DFT results

| Compound | Space group | Theory | Result |
|---|---|---|---|
| NiGaF6 | R-3 | PBEsol+SOC | largest spin moment on one atom 0.815 μB; largest orbital moment on one atom, in size 0.054 μB |
| cubic Cs2AuI (cesium gold iodide) | Fm-3m | PBEsol | formation energy -0.92 eV/atom |